First-principles data

| Formula | Case | Theory | Remark | Surface-normal component of the infrared intensity per cell [km/mol] |
|---|---|---|---|---|
| Q³ α-cristobalite SiO2(101) surface (4.9 SiOH nm⁻²) | band of the umbrella of CH3 bonded to Si (3 modes per cell) at the reacting site before the step O-SiMe3* + SiH2Cl2 → O-SiH2Cl* + SiMe3Cl (earlier: SiMe3(NMe2) binds at O-H and loses NMe2 as HNMe2), supercell cross-section 1.6 nm² | r2SCAN+rVV10 | not checked against measurements | 19 |